Formula	Space group	Functional	Result
AgAuCuVTe4	P222	PBEsol	harmonic mean of the directional hole effective masses 0.369 m_e; shear modulus (VRH average) 13.75 GPa; Young's modulus (Voigt–Reuss–Hill average) 35.45 GPa; highest zone-center phonon frequency of the computed cell 266.6 cm^-1; mixing energy relative to Ag2CuVTe4 and Au2CuVTe4 in the P-42m structure -0.252 meV/atom; isotropic Poisson ratio (VRH) 0.289
ScGa4AlP6	P3m1	PBEsol	harmonic mean of the directional hole effective masses 0.332 m_e